Computed values

OH-terminated α-cristobalite SiO2(101) with 4.9 OH nm⁻² as single silanols, reaction O-BCl2* + H2 → O-BHCl* + HCl (co-reactant's ligand exchange; following O-H* + BCl3 → O-BCl2* + HCl; the grafted B is bonded to one O of the surface), simulation cell of area 1.63 nm² by transition-state theory on r²SCAN+rVV10 (remark: this method missed its lab check on barriers) => decadic logarithm of the rate of passage over the barrier (s⁻¹ per empty site) starting from gas at 1 Torr and 100 °C -17.5, decadic logarithm of the rate of passage over the barrier (s⁻¹ per empty site) starting from gas at 1 Torr and 200 °C -13.0, decadic logarithm of the rate of passage over the barrier (s⁻¹ per empty site) starting from gas at 1 Torr and 300 °C -10.1, decadic logarithm of the rate of passage over the barrier (s⁻¹ per empty site) starting from gas at 1 Torr and 400 °C -8.0